hydroxylated (0001) surface of wurtzite ZnO with 5.6 bridging OH groups per nm², N atom (in C5H15N2Sn; bonded to 2 C and Sn) of the adsorbed product of the step O-H* + SnMe(NMe2)3 → O-SnMe(NMe2)2* + HNMe2, coverage = 0.92/nm2 by HSE06 ΔSCF on r2SCAN+rVV10 geometries (remark: its lab check passed, but had no case like this; the slab has an unscreened polarization field; the slab's own field lowers the top's lines by roughly 0.2 eV against the substrate's; the product may have lower forms) → BE(N 1s) relative to E_vac of the surface prior to adsorption (single-line experimental calibration) 400.97 eV
amorphous SiO2 at a free-OH density of 1.4 nm⁻², ligand transfer O* + WOF4 → O-WOF3* + F*, which hands F to a top Si atom (originally bonded to 4 O), surface unit cell of 1.45 nm² by r2SCAN+rVV10 (remark: one patch of a glass that a learned potential made; the site is in a strained three-membered ring; the surface is metastable, as it has a lower form) → atomic charge of the reacting Si atom at the transition state from Bader analysis 3.33 e, atomic charge of the reacting O atom at the transition state from Bader analysis -1.55 e, atomic charge of the reacting W atom at the transition state from Bader analysis 3.25 e, atomic charge of the reacting F atom at the transition state from Bader analysis -0.79 e
loss of one H atom from adsorbed CH3CH(CH3)OH to the Ru(0001) surface, leaving CH3CH(CH3)O* and H*, at a C2H5 precoverage of 4.9 per nm², 1.02 nm² surface supercell by r2SCAN+rVV10//rev-vdW-DF2 (remark: the same calculation in rev-vdW-DF2 missed its lab check on clean surfaces' barriers; the layer has a lower arrangement that the search missed; the search may have missed a lower arrangement of the layer) → forward barrier E_a,fwd, referenced to the adsorbed reactant 0.67 eV, coverage-induced shift of the transition-state energy from its clean-surface value, both relative to the gas phase 0.24 eV
amorphous In-Zn-O with In:Zn = 1:2, In atom (bonded to 6 O; 3.39 Å from the defect) at an O vacancy (charge 0; the missing O was bonded to 2 In and 2 Zn; nearest metals In at 1.8 Å, Zn at 1.8 Å, Zn at 2.5 Å, In at 2.7 Å and Zn at 3.1 Å) by DFT (r2SCAN) (remark: such values missed their lab check, which had only other elements; a learned potential made the glass) → ¹¹⁵In NQCC (C_Q) 126 MHz, η_Q 0.66